Al1 Fe6 Ge1 (P-6m2), FM spin arrangement by r2SCAN => E_f -0.09 eV/atom
Au2 Ni5 Sb1 (I4/mmm) by LDA (remark: doubtful: it includes the strain energy of another functional's geometry) => E_f -0.06 eV/atom
PtCuGaMg (F-43m) by HSE06 => E_f -0.59 eV/atom
Co4 Fe3 Pt1 (P4/mmm) by PBEsol => E_f -0.02 eV/atom
Be3 Se1 Te5 Zn3 (P3m1) by SCAN+rVV10 => E_f -0.47 eV/atom
MgPdGa (I4mm) by PET-OMat-S (machine-learned potential) => E_f -0.56 eV/atom
N8 Si5 Sn1 (I-4) by PBEsol => E_f -0.89 eV/atom
Pb1 S5 Sr4 (I4/m) by PBEsol => E_f -1.88 eV/atom
Ba2 Ga1 Pd4 Zn3 (P-4m2) by SevenNet-0 (machine-learned potential) => E_f -0.59 eV/atom
BaZn2O3 (Immm) by PBEsol => E_f -1.87 eV/atom
Ag1 Al8 Gd2 Ge4 Pt1 (C2/m) by HSE06 => E_f -0.53 eV/atom
Cu1 Pt5 (P-62m) by LDA (remark: doubtful: it includes the strain energy of another functional's geometry) => E_f 0.02 eV/atom